Task: estimate the CCSD(T)//ωB97X-D3(BJ) result for the gas-phase electron-impact dissociative ionization AlFCl2 + e⁻ → Cl⁺ + AlFCl + 2e⁻ (remark: not checked against measurements).
Answer: thermochemical threshold energy at 0 K 17.88 eV

Q: What does CCSD(T)//ωB97X-D3(BJ) give for the gas-phase dissociative electron attachment e⁻ + W(NtBu) → W⁻ + NtBu (remark: not checked against measurements; some of this molecule's thresholds have a large triples correction)?
A: The thermochemical threshold energy at 0 K is 4.47 eV.

Task: estimate the B2GP-PLYP-D3(BJ)//ωB97X-D3(BJ) result for the gas-phase ion-pair formation e⁻ + CFBr2 → CBr2⁺ + F⁻ + e⁻ (remark: not checked against measurements).
Answer: thermochemical threshold energy at 0 K 9.53 eV

Q: What does ωB97M-V//ωB97X-D3(BJ) give for the process e⁻ + Cu(CO) → Cu⁻ + CO (DEA, gas phase) (remark: not checked against measurements)?
A: The thermochemical threshold energy at 0 K is -0.76 eV.

Q: What does B2GP-PLYP-D3(BJ)//ωB97X-D3(BJ) give for the gas-phase dissociative electron attachment e⁻ + MeNHNH2 → NHMe + NH2⁻ (parent molecule: methylhydrazine) (remark: not checked against measurements)?
A: The thermochemical threshold energy at 0 K is 1.94 eV.

Q: What does PBE0-D3(BJ)//ωB97X-D3(BJ) give for the gas-phase dissociative electron attachment e⁻ + Mo(MeCp)(CO) → Mo(CO)⁻ + MeCp (remark: not checked against measurements; a ground state's spin is unsure)?
A: The thermochemical threshold energy at 0 K is 3.19 eV.

Task: estimate the B2GP-PLYP-D3(BJ)//ωB97X-D3(BJ) result for the gas-phase electron-impact dissociative ionization e + C2F3I → CFI⁺ + CF2 + 2e (parent molecule: trifluoroiodoethylene) (remark: this method's mean absolute error is over its lab check's limit).
Answer: thermochemical threshold energy at 0 K 13.02 eV

Task: estimate the r²SCAN-D4//ωB97X-D3(BJ) result for the gas-phase dissociative electron attachment e⁻ + Ir(EtCp)(CO)2 → Ir(CO)2⁻ + EtCp (remark: not checked against measurements).
Answer: thermochemical threshold energy at 0 K 1.82 eV

Task: estimate the PBE0-D3(BJ)//ωB97X-D3(BJ) result for the gas-phase dissociative ionization e⁻ + W(NtBu)2(NMe2)2 → W(NtBu)2(NMe2) + NMe2⁺ + 2 e⁻ (remark: not checked against measurements; a ground state's spin is unsure; the ion is taken intact, though it has a lower isomer).
Answer: thermochemical threshold energy at 0 K 12.30 eV

Q: What does B2GP-PLYP-D3(BJ)//ωB97X-D3(BJ) give for the gas-phase dissociative electron attachment e⁻ + SiCl(NMe2)2 → SiCl(NMe2)⁻ + NMe2 (remark: not checked against measurements)?
A: The thermochemical threshold energy at 0 K is 1.78 eV.

Task: estimate the r²SCAN-D4//ωB97X-D3(BJ) result for the gas-phase reaction e + Cu(N2) → N2⁺ + Cu + 2e (remark: not checked against measurements).
Answer: thermochemical threshold energy at 0 K 15.58 eV

Task: estimate the PBE0-D3(BJ)//ωB97X-D3(BJ) result for the gas-phase ion-pair formation e⁻ + TiCpH → TiH⁺ + Cp⁻ + e⁻ (remark: not checked against measurements).
Answer: thermochemical threshold energy at 0 K 9.23 eV

Task: estimate the ωB97M-V//ωB97X-D3(BJ) result for the gas-phase ion-pair formation e⁻ + NiF(OH) → NiF⁺ + OH⁻ + e⁻ (remark: not checked against measurements).
Answer: thermochemical threshold energy at 0 K 11.56 eV

Q: What does ωB97M-V//ωB97X-D3(BJ) give for the gas-phase dissociative electron attachment e⁻ + SiF3(hfac) → SiF2(hfac)⁻ + F (hfac: hexafluoroacetylacetonato) (remark: not checked against measurements)?
A: The thermochemical threshold energy at 0 K is 2.23 eV.

Q: What does CCSD(T)//ωB97X-D3(BJ) give for the gas-phase dissociative ionization e⁻ + MnBr(CO) → MnBr⁺ + CO + 2 e⁻ (remark: not checked against measurements; spin-contaminated)?
A: The thermochemical threshold energy at 0 K is 8.18 eV.

Task: estimate the PBE0-D3(BJ)//ωB97X-D3(BJ) result for electron-impact ion-pair formation of Pd⁺ and Cl⁻ from gas-phase PdCl (remark: not checked against measurements).
Answer: thermochemical threshold energy at 0 K 7.74 eV

Task: estimate the r²SCAN-D4//ωB97X-D3(BJ) result for the electron-induced dipolar dissociation of gaseous FeO2 into O⁻ and FeO⁺ (remark: not checked against measurements; a ground state's spin is unsure).
Answer: thermochemical threshold energy at 0 K 11.81 eV

Q: What does CCSD(T)//ωB97X-D3(BJ) give for MoCl⁻ formation by electron attachment to gas-phase MoClI with loss of a neutral iodine atom (remark: not checked against measurements; a ground state's spin is unsure)?
A: The thermochemical threshold energy at 0 K is 1.40 eV.

Task: estimate the ωB97M-V//ωB97X-D3(BJ) result for the gas-phase dissociative ionization e⁻ + BH(NH3) → B(NH3) + H⁺ + 2 e⁻ (remark: not checked against measurements; a ground state's spin is unsure).
Answer: thermochemical threshold energy at 0 K 17.12 eV

Q: What does CCSD(T)//ωB97X-D3(BJ) give for the gas-phase dissociative ionization e⁻ + EtSH → CH2CH2SH + H⁺ + 2 e⁻ (parent molecule: ethanethiol) (remark: not checked against measurements)?
A: The thermochemical threshold energy at 0 K is 17.87 eV.

Task: estimate the PBE0-D3(BJ)//ωB97X-D3(BJ) result for the gas-phase dissociative ionization e⁻ + Hf(MeCp) → Hf + MeCp⁺ + 2 e⁻ (remark: not checked against measurements; an atom's spin-orbit lowering may be too small; a ground state's spin is unsure).
Answer: thermochemical threshold energy at 0 K 12.11 eV

Task: estimate the CCSD(T)//ωB97X-D3(BJ) result for the gas-phase ion-pair formation e⁻ + MoO(OEt) → Mo(OEt)⁺ + O⁻ + e⁻ (remark: not checked against measurements; some of this molecule's thresholds have a large triples correction).
Answer: thermochemical threshold energy at 0 K 12.50 eV

Q: What does ωB97M-V//ωB97X-D3(BJ) give for dissociative electron attachment to gas-phase TiF3 yielding F⁻ and TiF2 (remark: not checked against measurements)?
A: The thermochemical threshold energy at 0 K is 2.95 eV.

Q: What does B2GP-PLYP-D3(BJ)//ωB97X-D3(BJ) give for the ionizing electron–C2HF collision producing CF + CH⁺ + 2e in the gas phase (parent molecule: fluoroacetylene) (remark: this method's mean absolute error is over its lab check's limit)?
A: The thermochemical threshold energy at 0 K is 18.30 eV.

Q: What does CCSD(T)//ωB97X-D3(BJ) give for the gas-phase ion-pair formation e⁻ + AlMe(NEtMe) → Al(NEtMe)⁺ + CH3⁻ + e⁻ (remark: not checked against measurements)?
A: The thermochemical threshold energy at 0 K is 9.41 eV.

Task: estimate the r²SCAN-D4//ωB97X-D3(BJ) result for the gas-phase ion-pair formation e⁻ + SbH2(NEtMe) → SbH(NEtMe)⁺ + H⁻ + e⁻ (remark: not checked against measurements).
Answer: thermochemical threshold energy at 0 K 8.50 eV

Task: estimate the B2GP-PLYP-D3(BJ)//ωB97X-D3(BJ) result for dissociative electron attachment to gas-phase WH2Cl4 yielding Cl⁻ and WH2Cl3 (remark: not checked against measurements; a structure keeps a stray imaginary mode).
Answer: thermochemical threshold energy at 0 K -0.70 eV

Task: estimate the CCSD(T)//ωB97X-D3(BJ) result for the CH2Cl⁺ + Br + 2e⁻ channel in electron ionization of gaseous CH2ClBr.
Answer: thermochemical threshold energy at 0 K 11.39 eV

Q: What does ωB97M-V//ωB97X-D3(BJ) give for the gas-phase ion-pair formation e⁻ + ScCl3(NCMe) → ScCl2(NCMe)⁺ + Cl⁻ + e⁻ (NCMe: acetonitrile) (remark: not checked against measurements)?
A: The thermochemical threshold energy at 0 K is 7.45 eV.

Q: What does CCSD(T)//ωB97X-D3(BJ) give for the gas-phase dissociative electron attachment e⁻ + InH(NMe2) → In(NMe2)⁻ + H (remark: not checked against measurements)?
A: The thermochemical threshold energy at 0 K is 0.89 eV.

Q: What does B2GP-PLYP-D3(BJ)//ωB97X-D3(BJ) give for O⁻ formation from gas-phase CdO by electron attachment with loss of atomic Cd (remark: not checked against measurements; the neutral has a lower form)?
A: The thermochemical threshold energy at 0 K is -0.75 eV.

Q: What does ωB97M-V//ωB97X-D3(BJ) give for the gas-phase dissociative electron attachment e⁻ + CH2(SiH3)2 → SiH3CHSiH3 + H⁻ (parent molecule: 1,3-disilapropane) (remark: not checked against measurements)?
A: The thermochemical threshold energy at 0 K is 3.44 eV.